Calculated properties

r²SCAN+D3(BJ) predicts that N on the S site (site 2 of 2) in TaW3S2Se6 (space group P3m1) (on 1 of 6 sublattice sites) has a near-Fermi-level density of states (DOS, window half-width ≈ 0.4 eV) of 0.240 states/eV per atom.